Simulation summary

According to r2SCAN, Hf2Ni3Si in P63/mmc, #194 has a Ni–Si nearest-neighbor distance of 2.41 Å and a Hf–Ni nearest-neighbor distance of 2.75 Å.

At the r2SCAN level, LaNi6Ge4 in P-6m2, #187 shows a mean Bader charge on lanthanum atoms of 1.47 e, a mean Bader charge on nickel atoms of -0.15 e and a mean Bader charge on germanium atoms of -0.15 e.

At the r2SCAN+U level, Rb2Fe4O7 in P-31m, #162 shows a calculated E_g^dir of 2.41 eV.

According to r2SCAN, Li2SrNpF8 in C2 has a separation of the two highest valence bands in the VBM spin channel of 0.08 eV and a magnitude of the VBM offset between spin channels of 2.70 eV.

According to r2SCAN+rVV10, TlScSnS3 in Cmcm, #63 has a m_h* along c of 0.39 m_e, a hole mass along the a-axis of 2.4 m_e and a b-axis hole mass m_h,b of 3.3 m_e.

According to r2SCAN, Ce(BH4)3 in Fm-3c, #226 has a H quadrupolar coupling constant C_Q (absolute value) of 0.120 MHz and a highest-frequency H NQR line of 0.095 MHz.

At the r2SCAN level, Sc4Zr2Ga3N3 in C2/c, #15 shows a mean Bader charge on scandium atoms of 1.60 e, a mean Bader charge on zirconium atoms of 1.61 e, a mean Bader charge on gallium atoms of -1.22 e and a mean Bader charge on nitrogen atoms of -1.99 e.

According to r2SCAN, Sc4CSb2 in I4/mmm has a PDOS(E_F) of scandium 3d orbitals per eV per atom of Sc of 1.08, a PDOS(E_F) of carbon 2p orbitals per eV per atom of C of 0.077, a PDOS(E_F) of antimony 5s orbitals per eV per atom of Sb of 0.006 and a PDOS(E_F) of antimony 5p orbitals per eV per atom of Sb of 0.068.

At the r2SCAN+rVV10 level, CsMgAuS2 in Cmme shows a conduction-band effective mass of 0.44 m_e.

At the r2SCAN+rVV10 level, TcCl4 in Pbca, #61 shows a mean Bader charge on technetium atoms of 1.67 e and a mean Bader charge on chlorine atoms of -0.42 e.

At the r2SCAN+rVV10 level, Ca5Bi3O in I4/mcm, #140 shows an ε_2^inter(3 eV) of 20 and an ε_2^inter(5 eV) of 6.3.

According to r2SCAN, Y3ScAl4 in P4/mmm, #123 has a bulk modulus B of 69 GPa.

According to r2SCAN, Cs2RbCdF6 in Fm-3m, #225 has a real part of the dielectric function at 633 nm of 3.1 and an optical dielectric constant (imaginary part, 633 nm) of 0.28.

According to r2SCAN shifted to the HSE06 gap, Ca3Ce2ZrN6 in C2/m, #12 has a refractive index n (λ → ∞) of 2.78, an ε_inf of 7.71, a refractive index at 589 nm of 3.29, an optical anisotropy Δn in the long-wavelength limit of 0.264, a refractive-index anisotropy at 589 nm of 0.517 and a photon energy hν at the 1 per micron onset of direct absorption of 2.21 eV.

According to r2SCAN, Y3RhPt8 in R3m has a magnitude of the Rh spin magnetic moment with spin-orbit coupling of 0.64 Bohr magnetons.

At the r2SCAN+U level, Li4NiSbO6 in C2, #5 shows a Curie–Weiss temperature of 0.48 K.

According to r2SCAN, SrCu5Zn7 in Imm2, #44 has a smallest copper–copper separation d_min of 2.44 Å, a Cu–Zn nearest-neighbor distance of 2.51 Å, a smallest zinc–zinc separation d_min of 2.60 Å and a Sr–Zn nearest-neighbor distance of 3.06 Å.

At the r2SCAN level, Fr2S2O7 in P-1, #2 shows a calculated E_g^dir of 5.59 eV, a calculated energy gap including spin-orbit interaction of 5.57 eV and a calculated minimum direct band gap with spin-orbit coupling of 5.59 eV.

At the r2SCAN level, Rb2Pd3US6 in Fmmm, #69 shows a mean Bader charge on rubidium atoms of 0.85 e, a mean Bader charge on palladium atoms of 0.28 e, a mean Bader charge on uranium atoms of 2.08 e and a mean Bader charge on sulfur atoms of -0.77 e.

At the r2SCAN+rVV10 level, AgGaTeS in Cc, #9 shows a C11 of 84.0 GPa, a C12 of 39.9 GPa, a C13 of 49.7 GPa, a C22 of 87.0 GPa, a C23 of 52.6 GPa and a C33 of 68.4 GPa.

According to r2SCAN, Ir-193 Moessbauer spectrometry of Nb2VIr9 in P4/mmm, #123 has a mean isomer shift δ with respect to metallic iridium of 0.60 mm/s.

At the r2SCAN level, CaYPtZn in Amm2, #38 shows a calcium electric field gradient (V_zz) of -1.68 ×10²¹ V/m², an asymmetry parameter η of the Ca EFG tensor of 0.54, a Ca quadrupolar coupling constant C_Q (absolute value) of 1.66 MHz, a highest-frequency Ca NQR line of 0.345 MHz, an yttrium electric field gradient (V_zz) of 4.83 ×10²¹ V/m² and an asymmetry parameter η of the Y EFG tensor of 0.98.

According to r2SCAN+rVV10, C14H18CoN12O8 in P-1, #2 has a formation energy from the elements of -0.3 eV per atom.

At the HSE06 level, PbFe2I8 in C2/m, #12 shows a maximum absolute site-projected moment within Fe spheres of 3.86 Bohr magnetons and a maximum absolute site-projected moment within I spheres of 0.15 Bohr magnetons.